Formula; Symmetry; System; Functional; Work function φ [eV]
Ga6La2Ni; Fm-3m; (110) facet, film thickness 9.4 Å; PBEsol; 3.94